First-principles data

compound  symmetry  case  method  remark  result
MoSi2  I4/mmm  P randomly substituted for Si, mean over directions with stationary atoms, defect-to-lattice-site ratio 5.8:100, or 9% of the silicon positions  PBEsol + Kubo-Greenwood  not checked against measurements; over 15% unsure, as the sampled cells differ; the extrapolation to zero broadening is over 20% unsure; the host has few or slow carriers, so it may be off severalfold  residual electrical resistivity 39.4 μΩ·cm; residual electrical resistivity normalized by defect concentration 6.8 μΩ cm per % of sites
amorphous SiO2 surface with an OH density of 4.1 nm⁻²  -  reaction O-H* + MoF6 → O-MoF5* + HF at a full inhibitor layer of butylphosphonic acid (bound by BuPO3H2 + OH* → PC4H10O3* + H2O; 3.4 per nm²), less one molecule per cell,, in-plane cell area 1.45 nm²  r2SCAN+rVV10  an unconfirmed saddle; one patch of a glass that a learned potential made; the slab has a lower form  qB(reacting O, TS) from Bader charge analysis -1.38 e; qB(reacting H, TS) from Bader charge analysis 0.71 e; qB(reacting Mo, TS) from Bader charge analysis 3.17 e; qB(reacting F, TS) from Bader charge analysis -0.71 e
free-standing 2H-MoSe2 monolayer with N replacing one Se atom and a neighbouring Se atom missing from the same plane  -  -  hybrid DFT (HSE06)  a lower bound, as the guest's own compounds aren't counted; not checked against measurements  E_form of the neutral defect, Mo-rich, N reference: N2 gas 2.34 eV; E_form of the neutral defect, Se-rich, N reference: N2 gas 4.65 eV
AsGa  F-43m  As knock-on, 14.3 eV PKA bonded to 4 Ga, 144-atom supercell, 0 K, recoil along [0.75 0.4 1], 54° from the direction to a bonded neighbor, impact parameter 1.3 Å relative to the As atom 3.8 Å ahead, single trajectory  r2SCAN molecular dynamics  -  potential energy relative to the perfect crystal at 6.74 fs 0.74 eV; potential energy relative to the perfect crystal at 8.64 fs 1.13 eV; potential energy relative to the perfect crystal at 12.54 fs 1.98 eV; potential energy relative to the perfect crystal at 18.65 fs 3.08 eV; potential energy relative to the perfect crystal at 27.3 fs 4.00 eV; potential energy relative to the perfect crystal at 41.61 fs 6.77 eV
InGaZnO4 quenched into the amorphous state at 270 K ps⁻¹  -  O atom (bonded to 2 In and 2 Ga at 1.89 to 2.45 Å), quenched sample no. 4, free of defects  LAK on r2SCAN geometries  such values missed their lab check; a learned potential made the glass  ¹⁷O quadrupole coupling constant (C_Q) 4.97 MHz
decomposition of adsorbed Ir(CO)2 to adsorbed Ir(CO) and adsorbed CO on the Ir(211) surface  -  -  optB88-vdW//rev-vdW-DF2  this method puts whole depositions too far uphill  reaction energy at infinite separation of the adsorbed species -0.35 eV
adsorbate-free Si(001)-(2x1)  -  band of the Ge-H stretch of GeH bonded to Ge and two Si (one mode per cell) at the reacting site after the step SiH2Cl2(g) → SiHCl2* + H* (at the two atoms of one dimer (bare Ge and bare Ge)), 2.4 nm² per periodic cell  rev-vdW-DF2  not checked against measurements; the product may have lower forms  infrared band strength per cell for out-of-plane polarisation 14 km/mol
pristine W(110)  -  ordered monolayer of the phosphonic acid C4H11O3P (R-PO(OH)2 → RPO3H* + ½ H2, R = butyl), packing density 4.04 molecules/nm², 2 per supercell  r2SCAN+rVV10 on rev-vdW-DF2 geometries  this kind of calculation missed its lab check; such changes were mostly too negative  work function change upon coating -3.09 eV